PBEsol+SOC run on B2 Ti1 V1 (space group No. 38), under 10 GPa pressure finished: computed band gap = 0.00 eV
LDA+SOC run on Ag2 H6 Sn1 (space group No. 225) finished: density of states within about 0.2 eV of the Fermi level = 0.229 states/eV per atom
optPBE-vdW run on Nb2 O7 Pb2 (space group No. 12) (remark: doubtful: it relaxed to a cell whose proportions differ from the given one's by over 8%) finished: formation energy = -2.37 eV per atom
r2SCAN meta-GGA run on Cu1 La1 S3 Sn1 (space group No. 11) (remark: doubtful: it relaxed to a cell whose proportions differ from the given one's by over 8%) finished: hole mass (harmonic mean over directions) = 0.785 m_e